crystal  space group  method  calculated bandgap [eV]
V10Co  C2/m  r2SCAN+rVV10  0.00